First-principles data

Within optB88-vdW on rev-vdW-DF2 geometries, an ordered monolayer of the thiol C7H8S (R-SH → RS* + ½ H2, R = benzyl) on adsorbate-free Cu(111) surface (4.55 molecules/nm², 2 per cell) (remark: not checked against measurements; noisy by about 0.05 eV) is found to have a work function of the bare surface of 5.08 eV. Within optB88-vdW on rev-vdW-DF2 geometries, an ordered monolayer of the thiol C2H6S (R-SH → RS* + ½ H2, R = ethyl) on adsorbate-free Mo(110) surface (4.77 molecules/nm², 1 per cell) (remark: not checked against measurements; noisy by about 0.05 eV) is found to have a work function of the bare surface of 4.85 eV.